DFT results

formula & symmetry & system & theory & remark & result \\
\hline
Cs2PtI6 & Fm-3m & neutral I vacancy, 36-atom cell & LDA & doubtful: the moment doesn't fit the electron count, so bands are partly filled on this k-mesh & calculated energy gap between occupied and unoccupied states 0.000 eV \\
InGaSTe & R3m & sheet, 1 layer & LDA & doubtful & ionisation energy 6.27 eV \\
EuZnSbF & - & (100) film, about 8 Å thick, with Bi for the outermost Sb & HSE & - & ionisation energy 3.28 eV \\
Pd3Se & Cmcm & - & r²SCAN & - & a 7.677 Å; cell length b 5.586 Å; unit-cell edge length c 6.218 Å \\
ordered W$_{0.5}$Mo$_{0.5}$Rh & I4/mmm, #139 & neutral point defect V$_{\mathrm{Rh}}$, 32-atom supercell, elemental reference states & GGA-PBEsol & - & formation enthalpy 3.72 eV \\
KTcO3 & P21/m & (001) surface, 6.5 Å film & HSE & - & calculated energy band gap 2.66 eV \\
Ti$_8$N$_3$O & C2/m, #12 & neutral point defect N$_{\mathrm{i}}$, 36 atoms per supercell & PBEsol+DMFT & - & maximum long-time d-shell magnetic moment in the paramagnetic phase 0.108 μB; largest instantaneous d-shell moment m$_{inst}$ 1.552 μB \\
ZrNi$_2$Si$_2$ & I4/mmm, #139 & point defect Pd$_{\mathrm{Ni}}$, site fraction 1/10 & vdW-DF3-opt1 & - & density of states within about 0.4 eV of the Fermi energy 0.601 states/eV per atom \\
Ge2Si3 & Imma & - & HSE & - & calculated largest spacing between adjacent energy levels near the Fermi level 0.938 eV; calculated energy gap between occupied and unoccupied states 0.938 eV \\
Au$_9$In$_3$BiSb$_2$ & R3, #146 & - & GGA-PBEsol & - & density of states within about 0.4 eV of the Fermi energy 0.339 states/eV per atom \\
ZrTi$_2$Al$_5$ & I4/mmm, #139 & - & GGA-PBEsol & - & density of states within about 0.4 eV of the Fermi energy 0.526 states/eV per atom \\
Zr$_3$Pd$_2$Al & P4/mmm, #123 & - & HSE & doubtful: it includes the strain energy of another functional's geometry & formation energy per atom -0.60 eV atom⁻¹ \\
CaSnF6 & Fm-3m & Ga substituting for Sn, 1 in 4 & GGA-PBEsol & - & total spin moment per cell 1.002 μB; largest local magnetic moment (spin contribution) 0.142 μB \\
InSiTe$_3$ & P-31m, #162 & ultrathin sheet, 1 layer thick & rev-vdW-DF2 & - & CBM depth below vacuum 4.58 eV \\
(110)-oriented YFeF$_6$ surface & Fm-3m, #225 & 8.7 Å thick & GGA-PBEsol & - & largest local magnetic moment (spin contribution) 3.828 μB \\
MoReS$_3$Te & Pm, #6 & ultrathin sheet, 3-layer & r²SCAN+D3(BJ) & - & avg. NN distance r$_{NN}$ 2.440 Å; thickness between the outermost atoms 16.60 Å; average layer-to-layer distance 6.503 Å \\